Q: What does r2SCAN+U+V (U and V by linear response) give for MnFeF6 (space group C2/c) (element: Mn)?
A: The band gap by r2SCAN+U+V is 3.02 eV.